Calculated properties

WC predicts that cubic barium fluoride (space group #225) (+2.4% uniaxial strain along [001]) has a theoretical band gap Eg of 6.78 eV. Measurements on unstrained BaF2 (Fm-3m) find a band gap of 10.6 eV.
DFT (PBEsol) gives Na3As-type lithium phosphide (+1% biaxial strain in the (11-20) plane) a theoretical band gap Eg of 0.59 eV.
DFT (PBEsol) gives HfTaC2 (space group #164) a theoretical band gap Eg of 0.00 eV.
GW (G0W0@LDA) gives zinc-blende AlP (space group F-43m) (+3.6% shear strain between [110] and [001]) a theoretical band gap Eg of 2.19 eV. In experiments on unstrained AlP (zincblende, F-43m), the band gap is 2.43 eV (300 K, indirect).
LAK gives CaMg2As2 (space group #164) (at 2 GPa) a theoretical band gap Eg of 1.87 eV.
DFT (PBE) predicts that Mg3NF3 (space group #221) has a theoretical band gap Eg of 3.49 eV.
DFT (PBEsol) predicts that In2NP (space group P-4m2) has a theoretical band gap Eg of 0.00 eV.
HSE06 hybrid DFT gives rutile tin dioxide (-0.75% biaxial strain in the (001) plane) a theoretical band gap Eg of 2.71 eV. In experiments on SnO2 (P42/mnm), the band gap is 3.7 eV (n-type).
HSE06 hybrid DFT predicts that Zn2STe (space group P-4m2) has a theoretical band gap Eg of 1.92 eV. Experimentally, ZnS0.5Te0.5 (alloy) has a band gap of 2.36 eV.
r2SCAN meta-GGA gives 2H-LiNbS2 (space group #194) a theoretical band gap Eg of 0.83 eV.
RPBE gives fluorite-type strontium fluoride a theoretical band gap Eg of 6.70 eV.
GW (G0W0@PBE) predicts that GaBP2 (space group #115) has a theoretical band gap Eg of 1.11 eV.
HSE06@PBE gives potassium calcium fluoride (space group #221) a theoretical band gap Eg of 8.43 eV. In the lab, KCaF3 (Pnma) shows a band gap of 10.86 eV.
rev-vdW-DF2 gives CdMg2S3 (space group #119) a theoretical band gap Eg of 2.15 eV.
HSE06@PBE predicts that boron nitride (space group #42) (at 1 GPa) has a theoretical band gap Eg of 4.48 eV. Measurements on BN (hexagonal, P63/mmc) at ambient pressure find a band gap of 6.4 eV (approximate).
AM05 predicts that CaMg2Sb2 (space group #12) has a theoretical band gap Eg of 0.80 eV.